First-principles data

Formula & Space group & System & Method & Result & lab value \\
\hline
Ga2O3 & R3m & silicon replacing gallium (5-fold site), substituted fraction x = 1/14 & DFT-r2SCAN & theoretical widest gap near the Fermi level 2.557 eV; theoretical gap between filled and empty levels 0.000 eV & undoped Ga2O3 (β, monoclinic): band gap = 4.8 eV (approximate) \\
Hg2Zn2S3Se & Cm & bromine replacing selenium, substituted fraction x = 1/4 & DFT-HSE06 & theoretical widest gap near the Fermi level 1.168 eV; theoretical gap between filled and empty levels 0.000 eV & - \\
thortveitite (Sc2Si2O7) & C2/m & vanadium replacing scandium, substituted fraction x = 1/8 & LC-ωPBE & theoretical widest gap near the Fermi level 9.555 eV; theoretical gap between filled and empty levels 9.555 eV; net spin moment of the cell 2 μB; largest spin moment on one atom 1.694 μB & - \\
Zr2FePtSb2 & I-42d & - & PBEsol+SOC & theoretical widest gap near the Fermi level 1.029 eV; theoretical gap between filled and empty levels 1.029 eV & - \\